The point defect Cu_N in tetragonal Ta4N3 in I4/mmm (ordered-vacancy NaCl-type structure, most stable of the symmetry-inequivalent sites) was studied in optB86b-vdW on r2SCAN geometries (remark: not checked against measurements), where its defect formation energy of dissolved Cu, chemical potentials set by bulk Cu and N2 equals 5.72 eV. the reaction Ru(MeCp)2* → Ru(MeCp)* + (MeCp)* on Ru(0001) precovered with 7.5 NH per nm² (1.59 nm² cell) was studied in RPBE//rev-vdW-DF2 (remark: the layer has a lower arrangement that the search missed; DFT didn't follow the whole path), where its transition-state energy relative to the gas-phase reactant equals 3.38 eV. A nearest-neighbor Mg_Al–H_i pair in α-Al2O3 (μ_tot(q = +2) = 2 μB, μ_tot(q = +1) = 1 μB) was studied in r2SCAN (remark: it has rearranged away from the named sites; one charge is never the lowest (negative U); one charge would lose its carrier to a band; this method missed its lab check), where its (2+/+) charge transition level above the VBM equals -0.13 eV and its (2+/+) charge transition level below the CBM equals 7.28 eV. Within LAK with a full core hole on r2SCAN geometries, an O atom (neighbours Ga at 1.95 Å (which has 5 O), Zn at 2.02 Å (5 O), Zn at 2.04 Å (4 O), In at 2.25 Å (5 O)) in a-InGaZnO4 obtained at a quenching rate of 270 K ps⁻¹ (melt-quench model no. 5, without defects, 1 eV smearing, energy calibration from the experimental ZnO peak position) (remark: such values missed their lab check; a learned potential made the glass) is found to have an O K-edge absorption threshold (taken at a cross-section of 0.25 Mb) of 531.79 eV, an intensity-weighted mean energy of the O K-edge absorption (528–548 eV) of 538.69 eV, an energy position of peak 1 of 3 in the O K-edge X-ray absorption near-edge structure of 533.6 eV, an E_peak (O K-edge XAS, 2nd of 3 peaks) of 538.4 eV and a position of the 3rd of 3 oxygen K-edge X-ray absorption peaks of 541.8 eV. the first intermediate in the aqueous acid hydrolysis of the Si-N bond of Si(NH2)3-NH2 (a cluster model of silicon nitride) with H3O⁺ (6 further explicit waters, etchant at 1 mol/L, associative path; at this point: adduct) was studied in B3LYP-D4/C-PCM, where its internuclear distance of the scissile Si–N bond to the leaving group equals 1.957 Å, its new Si–O bond length equals 1.898 Å and its entering group–reaction centre–leaving group bond angle equals 179 °. An O atom (bonded to 2 Ga and 1 Zn; 2.71 Å from the defect) at an O vacancy holding one H (charge +1; as H on metal; the missing O was bonded to 3 Ga; nearest metals Ga at 1.6 Å, Ga at 1.9 Å, Ga at 2.3 Å, Ga at 3.2 Å and Ga at 3.6 Å) in amorphous Ga-Zn-O with Ga:Zn = 5:1 was studied in r2SCAN (remark: such values missed their lab check; a learned potential made the glass; includes a lasting rearrangement of the glass), where its C_Q(¹⁷O) equals 6.11 MHz and its EFG asymmetry parameter η equals 0.16. Within rev-vdW-DF2//r2SCAN+rVV10, the reaction O-H* + Si2Cl6 → O-Si(SiCl3)Cl2* + HCl (first ligand exchange; SiCl3 = trichlorosilyl) on (-111) surface of monoclinic ZrO2, hydroxylated with 2.3 terminal and 2.3 bridging OH plus 2.3 H2O per nm² (slab area 1.33 nm² per cell) (remark: not checked against measurements) is found to have an energy change on reactant adsorption (adsorbed minus separated) of -0.56 eV and a ΔE from infinitely separated reactants to infinitely separated products for the best of the sites tested of -0.80 eV. An O atom (bonded to 1 In and 2 Ga; 3.32 Å from the defect) at an O vacancy with one H 5.5 Å away (charge +1; as H on metal; the missing O was bonded to 1 In and 2 Ga; the metals nearest to the vacant site are Ga at 1.8 Å, Ga at 2.1 Å, In at 2.3 Å, Ga at 2.8 Å and Ga at 3.3 Å) in amorphous 2:3:1 indium-gallium-zinc oxide was studied in LAK on r2SCAN geometries (remark: such values missed their lab check; a learned potential made the glass), where its C_Q(¹⁷O) equals 4.39 MHz. The point defect Br_i in cubic RuAl in Pm-3m (lowest-energy site, Br coordinated by 2 Al and 4 Ru, host Al atoms pushed off their lattice sites, referenced to Br2 gas) was studied in r2SCAN (remark: not checked against measurements; the small cell strains the interstitial, raising its energy), where its solution energy E_sol excluding zero-point energy equals 6.93 eV and its ZPE-corrected solution energy equals 6.97 eV. The band of the O-H stretch of OH bonded to three Y (one mode per cell) at the reacting site after the step O-H* + MoO2Cl2 → O-MoO2Cl* + HCl on hydroxylated bixbyite Y2O3(111), with 3.1 bridging OH per nm² (1.9 nm² cell) was studied in PBEsol (remark: the product may have lower forms), where its mean length of the bonds involved in the stretch equals 0.971 Å. Within r2SCAN, a free-standing (112) nanofilm (thickness 1.17 nm) of tetragonal Al3Hf in I4/mmm (D022-type, 5 atomic planes) is found to have a relaxed d_1,2 (top layer = 1) of 2.328 Å, a relaxed d_2,3 (top layer = 1) of 2.353 Å and a relaxed d_3,4 (top layer = 1) of 2.353 Å. Within r2SCAN, migration of the vanadium interstitial in cubic C in Fd-3m (path: the lowest for long-range travel, charge +1) (remark: this method missed its lab check) is found to have a minimum eigenvalue of ΔP_ij = P_ij(saddle) − ⟨P_ij(ground state)⟩, averaged over orientations, P being the elastic dipole tensor (positive for expansion) of -43.6 eV, an intermediate principal component of the activation elastic dipole, saddle point minus orientation-averaged ground state (positive if it expands the crystal) of 24.5 eV and a max. principal value of the migration dipole tensor, transition state minus orientational average of the ground state (> 0 for expansion) of 24.5 eV. antimony interstitial in amorphous Ru70Ta30 (atom relaxed after insertion at the largest voids, unweighted mean over sites) was studied in PBEsol on r2SCAN geometries (remark: the same calculation in r2SCAN missed its lab check; a learned potential made the glass; other atoms move most in some hops; single hops understate the barrier to diffusion), where its smallest single-jump activation barrier equals 1.70 eV. CH4 adsorbed on Al-terminated γ-TiAl(110) precovered with 4.4 Al(CH3) per nm² (cell cross-section 1.37 nm^2) was studied in rev-vdW-DF2 (remark: this method missed its lab check on clean surfaces), where its surface binding energy of the adsorbate, E_b (negative if bound) equals -0.15 eV and its change in E_ads with respect to the pristine surface (positive = less strongly bound) equals -0.04 eV. A surface Hf atom (bonded to 6 O, and to N of the adsorbate; 1.3 Å below the adsorbate-free surface's top heavy atom; one of 2 alike) beside reacted benzotriazole (split into C6H4N3 (on Hf) and H (on O)) on HfO2(-111) (monoclinic, clean surface) (adsorbate coverage of 0.76 per nm²) was studied in r2SCAN ΔSCF on r2SCAN+rVV10 geometries (remark: its lab check passed, but had no case like this; other products may be lower; less sure for a transition metal in a compound), where its XPS chemical shift of Hf 4f7/2 from the substrate component equals -0.07 eV, its initial-state contribution to the Hf 4f7/2 core-level shift relative to the substrate peak equals -0.08 eV and its ΔBE_final(Hf 4f7/2) vs. substrate peak equals 0.01 eV. C on O's site in MgO in Fm-3m (charge +4, C3v symmetry, local vibrational mode: the 2nd highest of 2, 2-fold degenerate) was studied in PBEsol at r2SCAN's lattice (remark: its lab check passed, but had no case like this), where its wave number within the harmonic approximation equals 871 cm⁻¹.